- orthorhombic cesium tantalum niobium sulfide CsTa26Nb4S4 (space group Fmmm): r2SCAN meta-GGA net magnetic moment 0.00 μB per atom
- A15 trivanadium silicide (space group Pm-3n): r2SCAN meta-GGA (remark: the magnetic order is undecided) net magnetic moment 0.19 μB per atom
- NaBaHfSbO6 (space group F-43m): HSE06 hybrid DFT net magnetic moment 0.00 μB per atom
- monoclinic Na2Ba7Si2S7 (space group P2_1/m): r2SCAN meta-GGA net magnetic moment 0.00 μB per atom
- tetragonal vanadium oxide V3O (space group P4_2/mnm): r2SCAN meta-GGA net magnetic moment 0.00 μB per atom
- tetragonal potassium tungsten nitride KW4N5 (space group P4/mmm): r²SCAN+rVV10 net magnetic moment 0.00 μB per atom
- Li15MnO8 (space group Pm): r2SCAN meta-GGA net magnetic moment 0.00 μB per atom
- tetragonal SrTi3SiN2 (space group P4/nmm): r2SCAN meta-GGA net magnetic moment 0.00 μB per atom